Ca2Pt6GaB in R-3m / r²SCAN / resistivity times mean free path along worst axis: 17.8 ×10⁻¹⁶ Ω m²
BaCoGe in P4/nmm / r²SCAN+rVV10 / resistivity times mean free path along worst axis: 88.5 ×10⁻¹⁶ Ω m²
Pt2IrSe6 in C2/m / r²SCAN+rVV10 / resistivity times mean free path along worst axis: 100 ×10⁻¹⁶ Ω m²
Al2Au10La in Fmmm / r²SCAN / resistivity times mean free path along worst axis: 21.0 ×10⁻¹⁶ Ω m²
Au2Ga9Y3 in Immm / r²SCAN / resistivity times mean free path along worst axis: 29.0 ×10⁻¹⁶ Ω m²
GeIrTb in Pnma / r²SCAN / resistivity times mean free path along worst axis: 34.5 ×10⁻¹⁶ Ω m²
Hf4AlGeN2 in P-6m2 / r²SCAN / resistivity times mean free path along worst axis: 24.8 ×10⁻¹⁶ Ω m²
In3O2Ti9 in C2 / r²SCAN / resistivity times mean free path along worst axis: 79.3 ×10⁻¹⁶ Ω m²
CaAuZnGe2 in I-4m2 / r²SCAN / resistivity times mean free path along worst axis: 22.8 ×10⁻¹⁶ Ω m²
Fe8HfMg3 in R3m / r²SCAN / resistivity times mean free path along worst axis: 16.3 ×10⁻¹⁶ Ω m² / spin polarisation of current: 72 %
Ti2FeCo in P4/mmm / r²SCAN / resistivity times mean free path along worst axis: 11.5 ×10⁻¹⁶ Ω m² / spin polarisation of current: 68 %
TaIr5Al4 in P4/mmm / r²SCAN / resistivity times mean free path along worst axis: 20.8 ×10⁻¹⁶ Ω m²
Cu4Ge3SnSr2 in P-4m2 / r²SCAN / resistivity times mean free path along worst axis: 18.6 ×10⁻¹⁶ Ω m²
As6CaY5 in C2/m / r²SCAN+rVV10 / resistivity times mean free path along worst axis: 37.6 ×10⁻¹⁶ Ω m²
NiS6V2 in C2/m / r²SCAN+rVV10 / resistivity times mean free path along worst axis: 673 ×10⁻¹⁶ Ω m²
CoNi14Rh in Amm2 / r²SCAN / resistivity times mean free path along worst axis: 9.90 ×10⁻¹⁶ Ω m² / spin polarisation of current: 50 %
C3Cu2S3 in P-1 / r²SCAN / resistivity times mean free path along worst axis: 135 ×10⁻¹⁶ Ω m²
Li3CmBi2 in P-3m1 / r²SCAN / resistivity times mean free path along worst axis: 343 ×10⁻¹⁶ Ω m² / spin polarisation of current: 100 %
LaIr2Si2N in I4/mmm / r²SCAN / resistivity times mean free path along worst axis: 17.9 ×10⁻¹⁶ Ω m²
Sr4BiAsN in Cmcm / r²SCAN+rVV10 / resistivity times mean free path along worst axis: 69.8 ×10⁻¹⁶ Ω m² / spin polarisation of current: -22 %
Ni14PtZn in Amm2 / r²SCAN / resistivity times mean free path along worst axis: 8.86 ×10⁻¹⁶ Ω m² / spin polarisation of current: 57 %
CaHfNi2Al4 in Amm2 / r²SCAN / resistivity times mean free path along worst axis: 32.1 ×10⁻¹⁶ Ω m²
Ba3Ag2Ge2 in C2/m / r²SCAN / resistivity times mean free path along worst axis: 104 ×10⁻¹⁶ Ω m²
Co2InY2 in C2/c / r²SCAN / resistivity times mean free path along worst axis: 26.8 ×10⁻¹⁶ Ω m²